DFT results

In3Ga2N5 (space group Cm) | HSE12s | calculated widest DOS gap near the Fermi level EF: 1.118 eV | calculated HOMO-LUMO energy gap ΔEHL: 1.118 eV
ZnS (space group P3m1), Sn substituting for S (site 8 of 8), 4.17% Sn | DFT-HSE06 (remark: doubtful: the moment doesn't fit the electron count, so bands are partly filled on this k-mesh) | calculated widest DOS gap near the Fermi level EF: 0.946 eV | calculated HOMO-LUMO energy gap ΔEHL: 0.000 eV | net spin magnetisation per cell: 1 μ_B | maximum atom-resolved spin moment: 0.306 μ_B [measured: undoped ZnS (zincblende, F-43m): band gap 3.7 eV (300 K)]
Ra2TeF2 (space group #139), As_Te defect, 1 out of 5 | HSEsol (remark: doubtful: the run may have ended in a false, metastable or unconverged electronic or spin state) | calculated widest DOS gap near the Fermi level EF: 2.328 eV
ordered CdS0.8Se0.2 (space group #166) | GW (G₀W₀@r²SCAN) | calculated widest DOS gap near the Fermi level EF: 0.668 eV | calculated HOMO-LUMO energy gap ΔEHL: 0.668 eV
MgTaIrZn (space group #216) | DFT-HSE06 | calculated widest DOS gap near the Fermi level EF: 0.333 eV | calculated HOMO-LUMO energy gap ΔEHL: 0.333 eV
MgGeP2 (space group I-42d), Ta substituting for Mg, 25% Ta | DFT-HSE06 | calculated widest DOS gap near the Fermi level EF: 0.710 eV | calculated HOMO-LUMO energy gap ΔEHL: 0.000 eV [measured: undoped MgGeP2 (sphalerite, F-43m): band gap 2.0 eV]
CdHgZnSe3 (space group #1), neutral Cd_Hg defect (site 1 of 2), simulation box of 24 atoms | r²SCAN0 | calculated widest DOS gap near the Fermi level EF: 2.129 eV | calculated HOMO-LUMO energy gap ΔEHL: 2.129 eV
Ga3BP4 (space group #38), Al_B defect, 1 out of 4 | GW (G₀W₀@r²SCAN) | calculated widest DOS gap near the Fermi level EF: 1.836 eV | calculated HOMO-LUMO energy gap ΔEHL: 1.836 eV
CsVN2 (space group Fd-3m), Nb substituting for V, 1 in 8 | DFT-HSE06 | calculated widest DOS gap near the Fermi level EF: 1.380 eV | calculated HOMO-LUMO energy gap ΔEHL: 1.380 eV
SrBi2ZrO6 (space group #146), Ge_Bi defect (site 2 of 2), 1 out of 8 | N12 (remark: doubtful) | calculated widest DOS gap near the Fermi level EF: 2.584 eV
NaCuMnSe2 (space group #8), Zn_Cu defect, 1 out of 6 | DFT-PBEsol (remark: doubtful: it relaxed to a cell whose proportions differ from the given one's by over 8%) | calculated widest DOS gap near the Fermi level EF: 0.536 eV | calculated HOMO-LUMO energy gap ΔEHL: 0.000 eV
β-HgB4O7, Al_Hg defect, 1 out of 4 | DFT-HSE06 | calculated widest DOS gap near the Fermi level EF: 2.407 eV | calculated HOMO-LUMO energy gap ΔEHL: 0.000 eV
y-Y2Si2O7, Br_O defect (site 3 of 5), 1 out of 28 | r²SCAN+rVV10 | calculated widest DOS gap near the Fermi level EF: 3.104 eV | calculated HOMO-LUMO energy gap ΔEHL: 1.236 eV
Cs2CaMnF6 (space group #225), neutral V_F defect, simulation box of 30 atoms | DFT-PBEsol (remark: doubtful: the moment doesn't fit the electron count, so bands are partly filled on this k-mesh) | calculated widest DOS gap near the Fermi level EF: 0.711 eV | calculated HOMO-LUMO energy gap ΔEHL: 0.000 eV
La4N2Se3 (space group #15), Ge_N defect, Ge doping level: 25% | r²SCAN+D3(BJ)-ATM | calculated widest DOS gap near the Fermi level EF: 0.754 eV | calculated HOMO-LUMO energy gap ΔEHL: 0.000 eV
CsCl2 (space group #139) | r²SCAN+D4 | calculated widest DOS gap near the Fermi level EF: 2.642 eV | calculated HOMO-LUMO energy gap ΔEHL: 2.642 eV
ordered MgS0.25Te0.75 (space group #31), Se_S defect, 1 out of 4 | r²SCAN+D4 | calculated widest DOS gap near the Fermi level EF: 3.126 eV | calculated HOMO-LUMO energy gap ΔEHL: 3.126 eV
SrGd2O4 (space group Fd-3m), Pb substituting for Sr, 1 in 4 | DFT-PBEsol | calculated widest DOS gap near the Fermi level EF: 2.651 eV | calculated HOMO-LUMO energy gap ΔEHL: 2.651 eV
ordered Ge0.625Si0.375 (space group #6) | GW (G₀W₀@HSE06) | calculated widest DOS gap near the Fermi level EF: 0.857 eV | calculated HOMO-LUMO energy gap ΔEHL: 0.857 eV
GaAl4NAs4 (space group #8), Si_As defect (site 1 of 4), 1 out of 20 | DFT (LDA) | calculated widest DOS gap near the Fermi level EF: 0.203 eV | calculated HOMO-LUMO energy gap ΔEHL: 0.000 eV
Rb2KTlI4 (space group P2/m), neutral Tl interstitial, 32-atom cell | DFT-PBEsol | calculated widest DOS gap near the Fermi level EF: 1.692 eV | calculated HOMO-LUMO energy gap ΔEHL: 0.279 eV
Mg5SbZn3S9 (space group #1), middle pair | r²SCAN+D3(BJ) (remark: doubtful) | calculated widest DOS gap near the Fermi level EF: 1.025 eV
Cu2GaAlS2Se2 (space group C2), Pd substituting for Cu (site 2 of 2), 1 in 10 | DFT-HSE06 (remark: doubtful) | calculated widest DOS gap near the Fermi level EF: 1.294 eV
Pb4Cd3SeTe6 (space group #2), neutral Te_Pb defect (next to 1 Se and 5 Te), simulation box of 28 atoms | DFT-r2SCAN | calculated widest DOS gap near the Fermi level EF: 0.393 eV | calculated HOMO-LUMO energy gap ΔEHL: 0.393 eV